First-principles data

Within r²SCAN, a neutral V$_{Se}$ center in monoclinic Y$_6$C$_3$Se$_2$ [C2/m, monoclinic] (calculated in a cell of 33 atoms) is found to have a mean outward displacement of first-shell atoms from the defect site of -0.004 Å and a largest atomic shift in the host crystal of 0.055 Å. Within r²SCAN, a neutral V$_{Mg}$ center in monoclinic ordered Ba$_{2.5}$Sr$_{2.5}$Mg [C2/m, monoclinic] (calculated in a cell of 36 atoms) is found to have a mean outward displacement of first-shell atoms from the defect site of 0.028 Å and a largest atomic shift in the host crystal of 0.225 Å. A neutral Nb$_{I}$ center (1-fold site) in monoclinic NbOBrI$_2$ [C2/m, monoclinic] (calculated in a cell of 30 atoms) was studied in r2SCAN+rVV10, where its mean outward displacement of first-shell atoms from the defect site equals -0.097 Å and its largest atomic shift in the host crystal equals 2.080 Å. A neutral V$_{F}$ center in cubic Cs$_2$CdNiF$_6$ [Fm$\bar{3}$m, cubic] (calculated in a cell of 30 atoms) was studied in r²SCAN (remark: not the ground state), where its mean outward displacement of first-shell atoms from the defect site equals 0.010 Å and its largest atomic shift in the host crystal equals 0.093 Å. A neutral Ag vacancy in La5Ag2Zn [I4/mcm] (32-atom cell) was studied in r²SCAN, where its mean outward displacement of first-shell atoms from the defect site equals -0.078 Å and its largest atomic shift in the host crystal equals 0.238 Å. A neutral V$_{Si}$ center (site 9 of 9) in orthorhombic ordered Ge$_{0.5}$Si$_{4.5}$C [Pmm2, orthorhombic] (calculated in a cell of 48 atoms) was studied in r²SCAN, where its mean outward displacement of first-shell atoms from the defect site equals -0.350 Å and its largest atomic shift in the host crystal equals 0.488 Å. Within r²SCAN, a neutral V$_{As}$ center in rhombohedral BaCa$_2$As$_2$O$_8$ [R$\bar{3}$, rhombohedral] (calculated in a cell of 26 atoms) (remark: doubtful: the cell, or its vacuum, may be too small for this result) is found to have a mean outward displacement of first-shell atoms from the defect site of 0.746 Å and a largest atomic shift in the host crystal of 1.309 Å. Within HSE06, a neutral V$_{Te}$ center (next to 3 Mg and 1 Zn) in trigonal MgZn$_2$Se$_2$Te [P3m1, trigonal] (calculated in a cell of 48 atoms) is found to have a mean outward displacement of first-shell atoms from the defect site of -0.231 Å and a largest atomic shift in the host crystal of 0.498 Å.